Sr2Pt4AlGe3 [P-4m2] was studied in r²SCAN, where its lattice parameter along the a axis equals 4.358 Å and its lattice parameter c equals 10.32 Å.

cubic AuCuSi(110) surface [F-43m, no. 216] (t_film = 4.0 Å) was studied in GGA-PBEsol, where its WF equals 4.66 eV.

Within r²SCAN, CaLa2Au6 [P6/mmm] is found to have a ΔEf of -0.83 eV per atom.

A (10-10) film of CoAuSn4 (thickness ≈ 8 Å, indexed as {211} in the underlying cubic cell) was studied in optB86b-vdW, where its WF equals 4.51 eV.

tetragonal La5Ag3 [P4/mmm, no. 123] was studied in HSEsol, where its calculated band gap equals 0.00 eV.

Within HSE, Mg_Sc (next to 12 Al, 3 La and 1 Sc) in monoclinic LaSc3Al8 [Cm, no. 8] (1-in-9 replacement) is found to have a D(E) averaged from about 0.4 eV below to about 0.4 eV above EF of 0.442 states/eV per atom.

Ga substituting for In in SrLa2InN [P2/m] (1 in 6) was studied in vdW-DF3-opt1, where its D(E) averaged from about 0.4 eV below to about 0.4 eV above EF equals 0.638 states/eV per atom.

Within r2SCAN+SOC, rhombohedral ordered AlAs0.6Sb0.4(11-20) surface [R3m, no. 160] (t_film = 8.3 Å) (remark: doubtful: it includes the strain energy of another functional's geometry) is found to have a γ_surf of 0.68 J m⁻².

Within RPA@r2SCAN, Be4SiC3N8 [C2] is found to have a ΔEf of -0.60 eV per atom.

YGaCl4 [C2/m] was studied in rVV10, where its volume per atom equals 28.8 Å3/atom.

Within r²SCAN, cubic IrCoGe2(110) surface [Fm-3m, no. 225] (t_film = 8.5 Å) is found to have a WF of 4.76 eV.

Within r2SCAN+SOC, La substituting for Sc in ScRuNiZn [F-43m] (1 in 8) is found to have a D(E) averaged from about 0.4 eV below to about 0.4 eV above EF of 0.577 states/eV per atom.

Neutral Vac_Sc in trigonal Sc2Se [P-3m1, no. 164] (periodic cell with 27 atoms) was studied in GGA-PBEsol, where its D(E) averaged from about 0.4 eV below to about 0.4 eV above EF equals 1.073 states/eV per atom.

Li_Au in orthorhombic Ta2AuAl [Immm, no. 71] (1-in-9 replacement) was studied in HSE (remark: doubtful: it includes the strain energy of another functional's geometry), where its substitution energy E_sub equals 1.76 eV.

orthorhombic TiCo(001) surface [Cmcm, no. 63] (t_film = 6.0 Å) was studied in HSE12, where its WF equals 4.38 eV.

The (100) surface of ScRuCoP2 [I-4m2] (7.6 Å film) was studied in LDA, where its WF equals 4.67 eV.